Calculated properties

| crystal | space group | system | functional | remark | average hole effective mass (HSE06) [m_0] |
|---|---|---|---|---|---|
| Sr2BiI | R-3m | - | HSE06 with spin-orbit coupling where it matters, averaged at 300 K, over all directions | - | 0.40 |
| thallium indium sulfide | R-3m | - | HSE06 with spin-orbit coupling where it matters, averaged at 300 K, over all directions | - | 0.36 |
| TmAgS2 | I41md | - | HSE06 with spin-orbit coupling where it matters, averaged at 300 K, over all directions | without spin-orbit coupling | 0.56 |
| Tl4ZrS4 | P-421c | carriers: holes | HSE06 with spin-orbit coupling where it matters, averaged at 300 K, over all directions | - | 1.94 |